Calculated properties

| Compound | Symmetry | Case | Theory | Remark | Result |
|---|---|---|---|---|---|
| trigonal Cd4 Hg2 S5 Se1 | P3m1 | (11-20) biaxial strain, ε = +1.5% | HSEsol | doubtful: it includes the strain energy of another functional's geometry | energy difference ΔE with respect to the unstrained lattice 4.409 meV atom⁻¹ |
| tetragonal zirconia | P42/nmc | under +4.5% shear between [001] and [100] | rigid-ion Morse (force field) | doubtful: this method may have relaxed the cell to another structure than the given one | energy difference ΔE with respect to the unstrained lattice 7.730 meV atom⁻¹; shear component of the stress tensor 4.982 GPa |
| monoclinic Ge1 N2 O1 Si1 | Cm | [001] axis strained uniaxially by +1.2% | GGA-PBEsol | - | energy difference ΔE with respect to the unstrained lattice 1.421 meV atom⁻¹; uniaxial stress σ (positive in tension) 3.175 GPa |
| anatase-type tin dioxide | - | [110] axis strained uniaxially by -1% | PET-OMat-S (machine-learned potential) | - | energy difference ΔE with respect to the unstrained lattice 0.495 meV atom⁻¹; uniaxial stress σ (positive in tension) -1.067 GPa |
| CdZn6Se3Te4 | R3m | +3% biaxial strain in the (0001) plane, other dimensions held | PET-MAD-S 1.6 (machine-learned potential) | - | energy difference ΔE with respect to the unstrained lattice 16.40 meV atom⁻¹; mean biaxial stress (tension positive) 3.053 GPa |
| monoclinic O6 Si2 Ti1 | C2 | (100) biaxial strain, ε = +2% | rigid-ion Morse (force field) | - | energy difference ΔE with respect to the unstrained lattice 1.752 meV atom⁻¹; mean biaxial stress (tension positive) 0.934 GPa |
| monoclinic CdZnW2O8 (cadmium zinc tungsten oxide) | P2 | (100) biaxial strain, ε = -1.5% | GGA-PBEsol | - | energy difference ΔE with respect to the unstrained lattice 3.610 meV atom⁻¹; mean biaxial stress (tension positive) -3.083 GPa |
| monoclinic Ge1 Mg2 N4 Si1 | Pc | [100] axis strained uniaxially by -1.6% | PET-MAD-S 1.6+D3(BJ) (machine-learned potential) | - | energy difference ΔE with respect to the unstrained lattice 2.354 meV atom⁻¹; uniaxial stress σ (positive in tension) -4.161 GPa |
| InAlO3 | C2/m | +4.5% uniaxial strain along [001], other dimensions held | GGA-PBEsol | - | energy difference ΔE with respect to the unstrained lattice 19.64 meV atom⁻¹; uniaxial stress σ (positive in tension) 11.94 GPa |
| cubic La3Tl intermetallic | Pm-3m | (001) biaxial strain, ε = +0.5% | PET-MAD-S 1.6 (machine-learned potential) | - | energy difference ΔE with respect to the unstrained lattice -0.045 meV atom⁻¹; mean biaxial stress (tension positive) 0.038 GPa |
| SnGe | P63mc | +1.2% biaxial strain in the (11-20) plane | LDA | - | energy difference ΔE with respect to the unstrained lattice 3.232 meV atom⁻¹; mean biaxial stress (tension positive) 1.476 GPa |
| Zr5CN4 | C2/m | +1.6% biaxial strain in the (100) plane | PET-OMat-S (machine-learned potential) | - | energy difference ΔE with respect to the unstrained lattice 8.792 meV atom⁻¹; mean biaxial stress (tension positive) 7.020 GPa |
| orthorhombic Ge1 Ta2 Te1 | Imm2 | (010) biaxial strain, ε = +1.5% | CHGNet 0.3.0 (machine-learned potential) | doubtful: it relaxed to a cell whose proportions differ from the given one's by over 8% | energy difference ΔE with respect to the unstrained lattice 3.391 meV atom⁻¹; mean biaxial stress (tension positive) 1.578 GPa |
| zinc-blende InP | F-43m | -2% uniaxial strain along [110] | Vashishta (force field) | - | energy difference ΔE with respect to the unstrained lattice 2.693 meV atom⁻¹; uniaxial stress σ (positive in tension) -1.704 GPa |
| Ta4CN | P312 | +1.6% biaxial strain in the (11-20) plane | PET-MAD-S 1.6 (machine-learned potential) | - | energy difference ΔE with respect to the unstrained lattice 8.681 meV atom⁻¹; mean biaxial stress (tension positive) 6.398 GPa |
| monoclinic CsGaTe2 (cesium gallium telluride) | C2/c | (010) in-plane biaxial strain of -3%, no out-of-plane cell relaxation | PET-MAD-S 1.6 (machine-learned potential) | - | energy difference ΔE with respect to the unstrained lattice 10.84 meV atom⁻¹; mean biaxial stress (tension positive) -1.566 GPa |